crystal  symmetry  functional  result
TiVSb  I4/mmm  DFT-r2SCAN  mean Bader charge (Ti) 1.13 e; mean Bader charge (V) 0.43 e; mean Bader charge (Sb) -1.56 e
Rb2Ag4S3  C2/m  DFT-r2SCAN  mean Bader charge (Rb) 0.80 e; mean Bader charge (Ag) 0.31 e; mean Bader charge (S) -0.94 e
NaNpCl6  C2/m  r²SCAN+rVV10  mean Bader charge (Na) 0.89 e; mean Bader charge (Np) 2.38 e; mean Bader charge (Cl) -0.55 e
CsMo2O2(PO4)(P2O7)  P2/c  r²SCAN+U  mean Bader charge (Cs) 0.94 e; mean Bader charge (Mo) 2.72 e; mean Bader charge (P) 3.90 e; mean Bader charge (O) -1.39 e
LiBa4Bi3O12  Im-3m  DFT-r2SCAN  mean Bader charge (Li) 0.93 e; mean Bader charge (Ba) 1.61 e; mean Bader charge (Bi) 2.58 e; mean Bader charge (O) -1.26 e
K2NaScBr6  P2_1/c  r²SCAN+rVV10  mean Bader charge (K) 0.86 e; mean Bader charge (Na) 0.87 e; mean Bader charge (Sc) 1.94 e; mean Bader charge (Br) -0.75 e
Ga4SbAs3  P-43m  r²SCAN+rVV10  mean Bader charge (Ga) 0.66 e; mean Bader charge (Sb) -0.41 e; mean Bader charge (As) -0.74 e
Na2TcF7  C2/c  DFT-r2SCAN  mean Bader charge (Na) 0.92 e; mean Bader charge (Tc) 2.71 e; mean Bader charge (F) -0.65 e
C13H11NNiO6  P-1  r²SCAN+rVV10  mean Bader charge (N) -1.31 e; mean Bader charge (H) 0.28 e; mean Bader charge (Ni) 1.36 e; mean Bader charge (C) 0.33 e; mean Bader charge (O) -1.25 e
La2Fe14B  P42/mnm  DFT-r2SCAN  mean Bader charge (La) 1.31 e; mean Bader charge (Fe) -0.12 e; mean Bader charge (B) -0.92 e
K2La2US6  C2/m  r²SCAN+rVV10  mean Bader charge (K) 0.82 e; mean Bader charge (La) 1.92 e; mean Bader charge (U) 2.14 e; mean Bader charge (S) -1.27 e
C7H6ClN5Zn  Cc  r²SCAN+rVV10  mean Bader charge (Zn) 1.23 e; mean Bader charge (C) 0.31 e; mean Bader charge (N) -0.66 e; mean Bader charge (H) 0.10 e; mean Bader charge (Cl) -0.68 e
VMoMn4  C2  DFT-r2SCAN  mean Bader charge (V) 0.88 e; mean Bader charge (Mo) -0.07 e; mean Bader charge (Mn) -0.20 e
K4H3Cl  Cmmm  r²SCAN+rVV10  mean Bader charge (K) 0.80 e; mean Bader charge (H) -0.78 e; mean Bader charge (Cl) -0.85 e
La2PdSb2  P6_3mc  r²SCAN+rVV10  mean Bader charge (La) 1.60 e; mean Bader charge (Pd) -0.82 e; mean Bader charge (Sb) -1.20 e
Tl2PbCu(NO2)6  Fmmm  r²SCAN+U  mean Bader charge (Tl) 0.91 e; mean Bader charge (Pb) 1.45 e; mean Bader charge (Cu) 1.07 e; mean Bader charge (N) 0.48 e; mean Bader charge (O) -0.60 e
Ti2ON  P4/mmm  DFT-r2SCAN  mean Bader charge (Ti) 1.72 e; mean Bader charge (O) -1.51 e; mean Bader charge (N) -1.92 e
C10H12N2  Cc  r²SCAN+rVV10  mean Bader charge (C) 0.17 e; mean Bader charge (H) 0.07 e; mean Bader charge (N) -1.27 e
Ba2Pd12As7  P-3  DFT-r2SCAN  mean Bader charge (Ba) 1.27 e; mean Bader charge (Pd) -0.14 e; mean Bader charge (As) -0.12 e
C12H17N3O2  P-1  r²SCAN+rVV10  mean Bader charge (C) 0.35 e; mean Bader charge (H) 0.14 e; mean Bader charge (O) -1.25 e; mean Bader charge (N) -1.33 e
Sr3Mg4Ge4  Immm  DFT-r2SCAN  mean Bader charge (Sr) 1.31 e; mean Bader charge (Mg) 1.46 e; mean Bader charge (Ge) -2.44 e
C16H12N4S2  P-1  r²SCAN+rVV10  mean Bader charge (C) 0.17 e; mean Bader charge (H) 0.22 e; mean Bader charge (N) -1.32 e; mean Bader charge (S) -0.02 e
Pt3Ag  R-3m  DFT-r2SCAN  mean Bader charge (Pt) -0.07 e; mean Bader charge (Ag) 0.21 e
CuMg14FeO16  P4/mmm  r²SCAN+U  mean Bader charge (Cu) 0.98 e; mean Bader charge (Mg) 1.74 e; mean Bader charge (Fe) 1.58 e; mean Bader charge (O) -1.69 e
Y3Mg3PtSi2  P-62m  DFT-r2SCAN  mean Bader charge (Y) 1.61 e; mean Bader charge (Mg) 1.47 e; mean Bader charge (Pt) -3.99 e; mean Bader charge (Si) -2.63 e
Ti2BiS  R-3m  DFT-r2SCAN  mean Bader charge (Ti) 1.34 e; mean Bader charge (Bi) -0.95 e; mean Bader charge (S) -1.73 e
SrNiBi2  C2/m  r²SCAN+rVV10  mean Bader charge (Sr) 1.36 e; mean Bader charge (Ni) -0.31 e; mean Bader charge (Bi) -0.53 e
HfNbCoSi2  C2/m  DFT-r2SCAN  mean Bader charge (Hf) 1.59 e; mean Bader charge (Nb) 0.92 e; mean Bader charge (Co) -0.83 e; mean Bader charge (Si) -0.84 e
Ni2InSbO6  R3  r²SCAN+U  mean Bader charge (Ni) 1.32 e; mean Bader charge (In) 2.00 e; mean Bader charge (Sb) 3.02 e; mean Bader charge (O) -1.28 e
Tl3PaF8  Pm-3m  DFT-r2SCAN  mean Bader charge (Tl) 0.91 e; mean Bader charge (Pa) 3.27 e; mean Bader charge (F) -0.75 e
RbKMoS4  P2_1/m  r²SCAN+rVV10  mean Bader charge (Rb) 0.85 e; mean Bader charge (K) 0.83 e; mean Bader charge (Mo) 1.62 e; mean Bader charge (S) -0.82 e
BaAgGa2Al  I-4m2  DFT-r2SCAN  mean Bader charge (Ba) 1.21 e; mean Bader charge (Ag) -0.53 e; mean Bader charge (Ga) -0.73 e; mean Bader charge (Al) 0.78 e